DFT results

According to WC, orthorhombic Ta5Sb (Cmmm) has a calculated band gap of 0.00 eV.
At the TPSSh level, Rb2CdGeSe4 (I-4) (on the lattice of K2CdGeSe4) shows a calculated band gap of 2.52 eV.
At the rMS-RPBEl level, rhombohedral Mn2Ni3AlS8 (R-3m) shows a calculated band gap of 0.00 eV.
At the hybrid DFT (HSE06) level, TiZr6Bi (P-3) shows a calculated band gap of 0.00 eV.
According to rMS-RPBEl, tetragonal Pd4Ag2ZnCd (P4/mmm) has a calculated band gap of 0.00 eV.
At the HISS level, Ta8Ge (I4/mmm) (on the lattice of Ta8Sn) shows a calculated band gap of 0.00 eV.
At the DFT (PBEsol) level, tetragonal Pb2AlTaO6 (P4/mmm) (at the lattice parameters of Pb2FeTaO6) shows a calculated band gap of 1.70 eV.
According to HISS+SOC, monoclinic CuWS4 (P2/c) (at 2 GPa) has a calculated band gap of 0.00 eV.
According to DFT (PBEsol), tetragonal Nb2MoCo6Al3 (P4/mmm) has a calculated band gap of 0.00 eV.
According to rev-vdW-DF2, monoclinic HfTi2PdNi3P4 (Pm) (at 4 GPa) has a calculated band gap of 0.00 eV.
According to PBEsol+DMFT, orthorhombic Ag2Co5Cu (Cmmm) has a calculated band gap of 0.00 eV.
At the BLYP level, trigonal Ti3Ir2Cu (P-3m1) shows a calculated band gap of 0.00 eV.
According to hybrid DFT (HSE06), tetragonal In2Al3As4Sb (I-4m2) has a calculated band gap of 1.39 eV.
According to DFT (LDA), monoclinic CH3F (P2_1/c) has a calculated band gap of 6.55 eV.
At the SG4 level, orthorhombic Sc2Co2Zn (Immm) shows a calculated band gap of 0.00 eV.
At the hybrid DFT (HSE06) level, Ba3Bi2P4 (C2/c) shows a calculated band gap of 0.87 eV.
According to rev-vdW-DF2+U+SOC, GdCo2Ge2 (I4/mmm) (on the lattice of NpCo2Ge2) has a calculated band gap of 0.00 eV.
According to hybrid DFT (HSE06), monoclinic PtPd2Ni6 (C2/m) has a calculated band gap of 0.00 eV.
At the vdW-DF-cx level, B2 IrAl (Pm-3m) (at 4 GPa) shows a calculated band gap of 0.00 eV.
At the DFT (r2SCAN) level, tetragonal Zr3RuZn2 (I4/mmm) (ordering with I4/mmm symmetry, 56% of pairs unlike) shows a calculated band gap of 0.00 eV.
At the HSE06+D3 level, trigonal Al6Se5S (P3m1) shows a calculated band gap of 2.08 eV.
According to hybrid DFT (HSE06), MnRhCoGe (F-43m) (+1% uniaxial strain along [111]) has a calculated band gap of 0.00 eV.
According to DFT (r2SCAN), C8H4Cr2O8P2 (Cmce) has a calculated band gap of 2.23 eV.
According to DFT (LDA), cubic Nb6MnMg (Pm-3) has a calculated band gap of 0.00 eV.